{"formula": "clean InAs(110)", "case": "reaction Be (adatom) + In (top layer) → Be (top layer) + In (adatom) (an adatom's exchange into the top layer), 1.57 nm² cell", "xc": "r²SCAN+rVV10", "remark": "not checked against measurements", "activation barrier [eV]": 0.30, "reverse barrier [eV]": 1.71}
{"formula": "gas-phase reaction Ru(C2H5)Cp(CO)2 + cyclo[OSiH2OSiH2OSiH2OSiH2] → Ru(OSiH2OSiH2OSiH2OSiH2CH2CH3)Cp(CO)2", "case": "second reactant: a molecular model of a siloxane ring of four Si; surface modeled: silica", "xc": "ωB97M-V//ωB97X-D3(BJ)", "remark": "not checked against measurements; part of the path wasn't followed, so the barrier may be higher", "activation enthalpy at 298 K (from separated reactants, singlet path) [kJ/mol]": 226.0}
{"formula": "gas-phase reaction SiH3(NEtMe) → SiH3 + NEtMe", "xc": "ωB97M(2)//PBE0-D3(BJ)", "remark": "not checked against measurements", "bond dissociation enthalpy at 298 K [kJ/mol]": 377.7}
{"formula": "NO on Cu(111)", "case": "0.9 nm² cell", "xc": "rev-vdW-DF2", "mean adsorption energy per adsorbate (negative if bound) (1.1 per nm²) [eV]": -1.25, "mean adsorption energy per adsorbate (negative if bound) (4.4 per nm²) [eV]": -1.29, "mean adsorption energy per adsorbate (negative if bound) (6.7 per nm²) [eV]": -1.26, "mean adsorption energy per adsorbate (negative if bound) (8.9 per nm²) [eV]": -1.26, "mean adsorption energy per adsorbate (negative if bound) (11.1 per nm²) [eV]": -1.21, "mean adsorption energy per adsorbate (negative if bound) (13.3 per nm²) [eV]": -1.16}
{"formula": "single Cu adatom on Ru(0001) with 0.25 ML Pt substituted into the top layer", "xc": "r²SCAN+rVV10", "remark": "this method missed its lab check on metal adatoms; the added element's arrangement is assumed", "adsorption energy from the free atom (negative if bound) [eV]": -3.539}
{"formula": "amorphous In-Zn oxide (In:Zn = 1:1)", "case": "O atom (bonded to 3 In and 1 Zn; 2.74 Å from the defect) at interstitial H (charge +1; as a hydroxyl; nearest metals Zn at 2.2 Å, Zn at 2.4 Å, Zn at 2.5 Å, In at 2.6 Å and In at 2.7 Å)", "xc": "LAK on r²SCAN geometries", "remark": "such values missed their lab check; a learned potential made the glass; includes a lasting rearrangement of the glass", "quadrupole coupling C_Q of ¹⁷O [MHz]": 1.90}
{"formula": "ZnCl2/Ir(111) adsorption system", "xc": "rev-vdW-DF2", "zero-point energy change on adsorption [eV]": 0.01, "net Bader charge on the adsorbate [e]": -0.05, "work function change on adsorption (one adsorbate per 1.03 nm²) [eV]": -0.25, "highest harmonic wavenumber of the adsorbate [cm-1]": 295}
{"formula": "silver", "sg": "Fm-3m", "case": "Ru_Ag at the (111) intrinsic stacking fault", "xc": "PBEsol on r²SCAN geometries", "remark": "not checked against measurements; this method finds another magnetic state", "segregation energy (on the site nearest the fault plane, negative if bound) [eV]": 0.072, "segregation energy (on the lowest site near the fault, negative if bound) [eV]": 0.001}
{"formula": "gaseous SiMe2(OSiH3)", "case": "name: dimethyl(siloxo)silicon", "xc": "CCSD(T)//ωB97X-D3(BJ)", "remark": "not checked against measurements", "vertical ionization energy [eV]": 7.41, "adiabatic ionization energy [eV]": 6.10, "vertical electron affinity [eV]": 0.53, "adiabatic electron affinity [eV]": 1.23, "anion vertical detachment energy [eV]": 1.92}
{"formula": "Pca21-phase HfO2 doped with 6.25% Al and 6.25% Sc (cation-site basis) and containing 3.12% compensating O vacancies (O-site basis)", "case": "stress-free, one quasi-random Hf28Al2Sc2O62 cell", "xc": "GGA-PBEsol", "remark": "not checked against measurements", "mean optical permittivity": 4.98}
{"formula": "clean Co(0001)", "case": "surface Co atom (bonded to 9 Co, and to F of the adsorbate; 0.1 Å above the adsorbate-free surface's top heavy atom; one of 4 alike) beside reacted F2 (split into 2 × F (on Co)), coverage 1.19 per nm²", "xc": "r²SCAN+rVV10", "remark": "other products may be lower", "shortest bond length Co-Co [Å]": 2.39, "longest bond length Co-Co [Å]": 2.60, "bond length Co-F (to the adsorbate) [Å]": 2.01}
{"formula": "the gas-phase reaction ZnH(OiPr) → ZnH + OiPr", "xc": "a collision-limit estimate on r²SCAN-D4//PBE0-D3(BJ)", "remark": "not checked against measurements", "log10 of an upper bound on the high-pressure rate constant in s⁻¹ (200 °C)": -21.1, "log10 of an upper bound on the high-pressure rate constant in s⁻¹ (300 °C)": -14.3, "log10 of an upper bound on the high-pressure rate constant in s⁻¹ (400 °C)": -9.5}
{"formula": "gas-phase reaction Sn(tfac)2 → Sn(tfac) + tfac", "case": "tfac: trifluoroacetylacetonato", "xc": "a collision-limit estimate on r²SCAN-D4//PBE0-D3(BJ)", "remark": "not checked against measurements", "log10 of an upper bound on the high-pressure rate constant in s⁻¹ (200 °C)": -18.6, "log10 of an upper bound on the high-pressure rate constant in s⁻¹ (300 °C)": -11.6, "log10 of an upper bound on the high-pressure rate constant in s⁻¹ (400 °C)": -6.7}
{"formula": "two-atom system of uncharged Ne and Ge in free space", "case": "lowest electronic state found, spin-unrestricted", "xc": "scalar-relativistic Hartree-Fock", "remark": "unlike r2SCAN's", "net number of unpaired spins (0.15 Å apart)": 2, "net number of unpaired spins (0.7 Å apart)": 4}
{"formula": "formation of Al(CH3CH(CH3)O)I* and I* from Al(CH3CH(CH3)O)I2* on the Al-terminated (110) facet of γ-phase TiAl", "xc": "harmonic transition-state theory on rev-vdW-DF2", "remark": "this method missed its lab check on barriers", "log10 of the forward rate constant in s⁻¹ (200 °C)": 11.5, "log10 of the forward rate constant in s⁻¹ (300 °C)": 11.6, "log10 of the forward rate constant in s⁻¹ (400 °C)": 11.8, "log10 of the backward rate constant in s⁻¹ (300 °C, per site at unit coverages)": 12.7, "log10 of the reaction probability per collision from the gas (300 °C)": 0.0}
{"formula": "C2H4NO2⁻ binding to [Fe(H2O)6]³⁺ in water to give [Fe(C2H4NO2)(H2O)4]²⁺ with release of 2 H2O", "case": "ligand, in any protonation state: acetohydroxamate", "xc": "r²SCAN-D4/SMD//B3LYP-D4 with 12 explicit outer waters", "remark": "the same calculation in ωB97M-V/SMD missed its lab check; the method's mean absolute error on like measurements is 1.9 log units", "log10 of the binding constant at 25 °C": 13.3}